Task: estimate the LAK on r2SCAN geometries result for a Zn atom (bonded to 4 O; 3.53 Å from the defect) at an O vacancy (charge 0; the missing O was bonded to 3 Ga; nearest metals Ga at 1.5 Å, Ga at 1.7 Å, Ga at 2.6 Å, Ga at 3.4 Å and Zn at 3.4 Å) in amorphous In-Ga-Zn-O (In:Ga:Zn = 1:2:1) (remark: such values missed their lab check; a learned potential made the glass).
Answer: quadrupole coupling C_Q of ⁶⁷Zn -21.5 MHz

Q: What does LAK on r2SCAN geometries give for a Zn atom (bonded to 5 O; 3.63 Å from the defect) at an O vacancy holding one H (charge -1; as H on metal; the missing O was bonded to 1 In, 1 Ga and 2 Zn; nearest metals Ga at 1.9 Å, Zn at 2.0 Å, Zn at 2.3 Å, In at 2.9 Å and Zn at 3.5 Å) in amorphous In-Ga-Zn-O (In:Ga:Zn = 1:3:6) (remark: such values missed their lab check; a learned potential made the glass; it may ionize in a larger cell; metals trap two of the electrons, and in HSE06 such forms are almost never as stable as charge +1)?
A: The quadrupole coupling C_Q of ⁶⁷Zn is 12.9 MHz.

Q: What does HSE06 on r2SCAN geometries give for a Zn atom (bonded to 4 O; 3.81 Å from the defect) at interstitial H (charge +1; as a hydroxyl; nearest metals Zn at 2.3 Å, Zn at 2.4 Å, In at 2.6 Å, Zn at 2.7 Å and Ga at 2.9 Å) in low-density a-InGaZnO4 (ρ = 4.75 g/cm³) (remark: such values missed their lab check; a learned potential made the glass; the sign means little, as η is near 1)?
A: The quadrupole coupling C_Q of ⁶⁷Zn is 27.7 MHz.

Q: What does r²SCAN give for a Zn atom (neighbours O at 1.90, 1.96, 1.99 and 2.13 Å; nearest metal Ga at 2.72 Å; 2.5 Å from the defect) at interstitial H (charge +1; as a hydroxyl; nearest metals In at 2.5 Å, Zn at 2.5 Å, In at 2.7 Å, In at 2.7 Å and Zn at 2.7 Å) in amorphous In-Ga-Zn-O (In:Ga:Zn = 1:1:2) (remark: such values missed their lab check; a learned potential made the glass)?
A: The quadrupole coupling C_Q of ⁶⁷Zn is -20.7 MHz and the field-gradient asymmetry η is 0.31.

Task: estimate the LAK on r2SCAN geometries result for a Zn atom (bonded to 3 O; 3.88 Å from the defect) at an O vacancy holding two H (charge 0; as two H on metals; the missing O was bonded to 1 In and 3 Zn; nearest metals Zn at 1.9 Å, Zn at 2.1 Å, Zn at 2.3 Å, In at 2.6 Å and Zn at 3.1 Å) in amorphous In-Ga-Zn oxide (In:Ga:Zn = 1:1:4) (remark: such values missed their lab check; a learned potential made the glass).
Answer: quadrupole coupling C_Q of ⁶⁷Zn 45.1 MHz

Q: What does LAK on r2SCAN geometries give for a Zn atom (bonded to 4 O; 2.25 Å from the defect) at interstitial H (charge +1; as a hydroxyl; nearest metals Zn at 2.2 Å, Zn at 2.3 Å, In at 2.4 Å, Zn at 2.8 Å and In at 2.9 Å) in amorphous In-Zn-O with In:Zn = 1:1 (remark: such values missed their lab check; a learned potential made the glass)?
A: The quadrupole coupling C_Q of ⁶⁷Zn is 18.1 MHz.

Q: What does LAK on r2SCAN geometries give for a Zn atom (bonded to 4 O at 1.91 to 2.07 Å) in amorphous In-Ga-Zn-O (In:Ga:Zn = 2:2:1) (defect-free, quenched sample 8) (remark: such values missed their lab check; a learned potential made the glass)?
A: The quadrupole coupling C_Q of ⁶⁷Zn is 20.0 MHz.

Task: estimate the LAK on r2SCAN geometries result for a Zn atom (bonded to 5 O; 3.86 Å from the defect) at an O vacancy holding two H (charge 0; as two H on metals; the missing O was bonded to 3 In and 1 Ga; nearest metals Ga at 1.9 Å, In at 2.3 Å, In at 2.3 Å, In at 2.4 Å and In at 3.5 Å) in amorphous In-Ga-Zn-O (In:Ga:Zn = 5:1:3) (remark: such values missed their lab check; a learned potential made the glass).
Answer: quadrupole coupling C_Q of ⁶⁷Zn -7.1 MHz

Q: What does r²SCAN give for a Zn atom (neighbours O at 1.95, 2.05 and 2.15 Å; H at 1.56 Å; nearest metal Ga at 3.05 Å; 1.56 Å from the defect) at an O vacancy holding two H (charge 0; as two H on metals; the missing O was bonded to 2 Ga and 2 Zn; nearest metals Ga at 1.9 Å, Zn at 2.3 Å, Zn at 2.7 Å, Zn at 3.0 Å and Ga at 3.0 Å) in amorphous Ga-Zn oxide (Ga:Zn = 1:1) (remark: such values missed their lab check; a learned potential made the glass)?
A: The quadrupole coupling C_Q of ⁶⁷Zn is 30.6 MHz and the field-gradient asymmetry η is 0.77.

Q: What does r2SCAN with semicore states give for a Zn atom (bonded to 4 O at 1.92 to 2.06 Å) in amorphous Ga-Zn oxide (Ga:Zn = 1:5) (defect-free, quenched sample 1) (remark: such values missed their lab check; a learned potential made the glass)?
A: The quadrupole coupling C_Q of ⁶⁷Zn is 25.2 MHz.

Q: What does LAK on r2SCAN geometries give for a Zn atom (bonded to 5 O; 3.73 Å from the defect) at interstitial H (charge -1; as a hydroxyl; nearest metals Ga at 2.4 Å, Zn at 2.6 Å, In at 2.9 Å, Zn at 3.0 Å and Zn at 3.0 Å) in amorphous In-Ga-Zn-O (In:Ga:Zn = 1:3:2) (remark: such values missed their lab check; a learned potential made the glass; metals trap two of the electrons, and in HSE06 such forms are almost never as stable as charge +1; includes a lasting rearrangement of the glass)?
A: The quadrupole coupling C_Q of ⁶⁷Zn is -17.6 MHz.

Task: estimate the HSE06 on r2SCAN geometries result for a Zn atom (bonded to 4 O; 2.25 Å from the defect) at interstitial H (charge +1; as a hydroxyl; nearest metals Zn at 2.3 Å, Zn at 2.3 Å, In at 2.6 Å, Ga at 2.8 Å and In at 3.0 Å) in amorphous In-Ga-Zn-O (In:Ga:Zn = 2:1:1) (remark: such values missed their lab check; a learned potential made the glass).
Answer: quadrupole coupling C_Q of ⁶⁷Zn -8.9 MHz

Task: estimate the LAK on r2SCAN geometries result for a Zn atom (bonded to 3 O and 1 H; to 4 O without the defect; 1.69 Å from the defect) at an O vacancy holding one H (charge -1; as H on metal; the missing O was bonded to 4 Zn; nearest metals Zn at 1.6 Å, Zn at 1.8 Å, Zn at 1.9 Å, Zn at 2.1 Å and Zn at 2.9 Å) in amorphous Ga-Zn oxide (Ga:Zn = 1:2) (remark: such values missed their lab check; a learned potential made the glass; it may ionize in a larger cell; metals trap two of the electrons, and in HSE06 such forms are almost never as stable as charge +1).
Answer: quadrupole coupling C_Q of ⁶⁷Zn 20.0 MHz

Task: estimate the HSE06 on r2SCAN geometries result for a Zn atom (bonded to 4 O at 1.90 to 2.08 Å) (the higher in coupling of 2 such) in amorphous In-Ga-Zn-O (In:Ga:Zn = 2:1:3) (defect-free, quenched sample 1) (remark: such values missed their lab check; a learned potential made the glass).
Answer: quadrupole coupling C_Q of ⁶⁷Zn 21.8 MHz

Q: What does r²SCAN give for a Zn atom (bonded to 4 O; 2.25 Å from the defect) at interstitial H (charge +1; as a hydroxyl; nearest metals Zn at 2.2 Å, In at 2.5 Å, In at 2.5 Å, Zn at 2.7 Å and In at 2.8 Å) in amorphous In-Zn-O with In:Zn = 5:1 (remark: such values missed their lab check; a learned potential made the glass; the sign means little, as η is near 1)?
A: The quadrupole coupling C_Q of ⁶⁷Zn is 19.9 MHz and the field-gradient asymmetry η is 1.

Task: estimate the HSE06 on r2SCAN geometries result for a Zn atom (bonded to 4 O; 3.77 Å from the defect) at interstitial H (charge +1; as a hydroxyl; nearest metals Zn at 2.5 Å, In at 2.5 Å, In at 2.7 Å, In at 2.7 Å and In at 2.8 Å) in amorphous In-Zn-O with In:Zn = 1:2 (remark: such values missed their lab check; a learned potential made the glass).
Answer: quadrupole coupling C_Q of ⁶⁷Zn -20.3 MHz

Task: estimate the r2SCAN with semicore states result for a Zn atom (bonded to 4 O at 1.93 to 1.98 Å) in amorphous In-Ga-Zn-O (In:Ga:Zn = 3:1:2) (defect-free, quenched sample 6) (remark: such values missed their lab check; a learned potential made the glass; the sign means little, as η is near 1).
Answer: quadrupole coupling C_Q of ⁶⁷Zn -21.4 MHz

Task: estimate the LAK on r2SCAN geometries result for a Zn atom (bonded to 4 O; 3.38 Å from the defect) at an O vacancy holding one H (charge +1; as H on metal; the missing O was bonded to 1 In and 2 Ga; nearest metals Ga at 1.7 Å, Ga at 1.9 Å, In at 2.2 Å, Ga at 3.4 Å and In at 3.4 Å) in amorphous In-Ga-Zn-O (In:Ga:Zn = 1:4:1) (remark: such values missed their lab check; a learned potential made the glass).
Answer: quadrupole coupling C_Q of ⁶⁷Zn 24.8 MHz

Q: What does HSE06 on r2SCAN geometries give for a Zn atom (bonded to 3 O; to 4 O without the defect; 2.33 Å from the defect) at an O vacancy holding one H (charge +1; as H on metal; the missing O was bonded to 1 In and 3 Zn; nearest metals Zn at 1.9 Å, In at 2.1 Å, Zn at 2.3 Å, Zn at 2.8 Å and Zn at 3.2 Å) in amorphous In-Zn-O with In:Zn = 1:3 (remark: such values missed their lab check; a learned potential made the glass)?
A: The quadrupole coupling C_Q of ⁶⁷Zn is 52.9 MHz.

Task: estimate the LAK on r2SCAN geometries result for a Zn atom (bonded to 5 O at 1.93 to 2.29 Å) in amorphous In-Ga-Zn-O (In:Ga:Zn = 5:1:6) (defect-free, quenched sample 2) (remark: such values missed their lab check; a learned potential made the glass).
Answer: quadrupole coupling C_Q of ⁶⁷Zn 18.4 MHz

Q: What does HSE06 on r2SCAN geometries give for a Zn atom (bonded to 4 O at 1.93 to 2.06 Å) in amorphous In-Zn oxide (In:Zn = 1:5) (defect-free, quenched sample 1) (remark: such values missed their lab check; a learned potential made the glass)?
A: The quadrupole coupling C_Q of ⁶⁷Zn is 8.5 MHz.